Calculated properties

- orthorhombic NaFe₃Ir₄O₁₂ (Immm): PBE+U calculated E_CBM − E_VBM over the mesh k-points only (may exceed the true E_g, taken as 0 if below 0.1 eV) 0.00 eV
- monoclinic Rb₂K₂Ni₃O₆ (C2/m): PBE+U calculated E_CBM − E_VBM over the mesh k-points only (may exceed the true E_g, taken as 0 if below 0.1 eV) 0.64 eV
- rhombohedral SrV₇O₁₂ (R-3): PBE+U calculated E_CBM − E_VBM over the mesh k-points only (may exceed the true E_g, taken as 0 if below 0.1 eV) 0.68 eV
- K2Ni2Ge2O7 (P-31m): PBE+U calculated E_CBM − E_VBM over the mesh k-points only (may exceed the true E_g, taken as 0 if below 0.1 eV) 2.79 eV
- SrCrAlO4 (C2): DFT (r2SCAN) calculated E_CBM − E_VBM over the mesh k-points only (may exceed the true E_g, taken as 0 if below 0.1 eV) 0.30 eV
- tetragonal HgFe₂O₄ (I4₁/amd): PBE+U calculated E_CBM − E_VBM over the mesh k-points only (may exceed the true E_g, taken as 0 if below 0.1 eV) 1.15 eV
- orthorhombic MgNi₄O₆ (Cmcm): PBE+U calculated E_CBM − E_VBM over the mesh k-points only (may exceed the true E_g, taken as 0 if below 0.1 eV) 0.00 eV
- orthorhombic NaV₂O₄ (Pmmn): PBE+U calculated E_CBM − E_VBM over the mesh k-points only (may exceed the true E_g, taken as 0 if below 0.1 eV) 0.88 eV
- cubic La₆V₂₃C (Fm-3m): DFT-PBE calculated E_CBM − E_VBM over the mesh k-points only (may exceed the true E_g, taken as 0 if below 0.1 eV) 0.00 eV
- hexagonal Sr₃Cr₂MnO₉ (P6₃/mmc): DFT (r2SCAN) calculated E_CBM − E_VBM over the mesh k-points only (may exceed the true E_g, taken as 0 if below 0.1 eV) 0.00 eV
- Y2TiCrO7 (Cmc21): DFT (r2SCAN) calculated E_CBM − E_VBM over the mesh k-points only (may exceed the true E_g, taken as 0 if below 0.1 eV) 0.43 eV
- monoclinic CaCoF₅ (C2/c): PBE+U calculated E_CBM − E_VBM over the mesh k-points only (may exceed the true E_g, taken as 0 if below 0.1 eV) 2.30 eV
- V3NiP4O16 (Pm): DFT (r2SCAN) calculated E_CBM − E_VBM over the mesh k-points only (may exceed the true E_g, taken as 0 if below 0.1 eV) 0.00 eV
- orthorhombic Tm₂CrFeB₄ (Pmmn): DFT-PBE (remark: 4f levels left out) calculated E_CBM − E_VBM over the mesh k-points only (may exceed the true E_g, taken as 0 if below 0.1 eV) 0.00 eV
- Gd6Ni13Cd4 (Im-3m): PBE+U calculated E_CBM − E_VBM over the mesh k-points only (may exceed the true E_g, taken as 0 if below 0.1 eV) 0.00 eV
- rhombohedral Cr₃SbO₇ (R3m): PBE+U calculated E_CBM − E_VBM over the mesh k-points only (may exceed the true E_g, taken as 0 if below 0.1 eV) 0.85 eV
- cubic K₄Ni₃ZnF₁₂ (Im-3m): DFT (r2SCAN) calculated E_CBM − E_VBM over the mesh k-points only (may exceed the true E_g, taken as 0 if below 0.1 eV) 2.77 eV
- Ba3CaMn4F16 (Cm): PBE+U calculated E_CBM − E_VBM over the mesh k-points only (may exceed the true E_g, taken as 0 if below 0.1 eV) 3.45 eV
- orthorhombic Sr₂BiCrO₅ (Ima2): DFT (r2SCAN) calculated E_CBM − E_VBM over the mesh k-points only (may exceed the true E_g, taken as 0 if below 0.1 eV) 0.27 eV
- triclinic Li₃YV₄O₁₂ (P1): DFT (r2SCAN) calculated E_CBM − E_VBM over the mesh k-points only (may exceed the true E_g, taken as 0 if below 0.1 eV) 0.00 eV
- orthorhombic Rb₂CrVF₁₀ (Pmc2₁): PBE+U calculated E_CBM − E_VBM over the mesh k-points only (may exceed the true E_g, taken as 0 if below 0.1 eV) 1.12 eV
- Co5B3O9F (Cm): DFT (r2SCAN) calculated E_CBM − E_VBM over the mesh k-points only (may exceed the true E_g, taken as 0 if below 0.1 eV) 1.43 eV
- trirutile Li2CrF6 (P42/mnm): PBE+U calculated E_CBM − E_VBM over the mesh k-points only (may exceed the true E_g, taken as 0 if below 0.1 eV) 1.69 eV
- trigonal Cu₆CrMn₂F₁₈ (P-3m1): PBE+U calculated E_CBM − E_VBM over the mesh k-points only (may exceed the true E_g, taken as 0 if below 0.1 eV) 0.00 eV